compound; case; functional; remark; result; observed
(001)-oriented perovskite BaZrS₃ surface; 10.4 Å slab; PBE; -; electron affinity χ 4.75 eV; -
L10 PdZn; -; PET-MAD-S 1.6 (machine-learned potential); -; enthalpy of formation -0.60 eV atom⁻¹; -
TiO₂-B; -; LAK; doubtful: it includes the strain energy of another functional's geometry; enthalpy of formation -3.42 eV atom⁻¹; TiO2 (phase not stated): formation enthalpy -944.7 kJ/mol (298 K)
TiSe₂; Ti-site Sc in a sheet, 25% Sc doping; LDA; -; electronic DOS in a window of about ±0.4 eV centered on the Fermi energy 0.369 states/eV per atom; -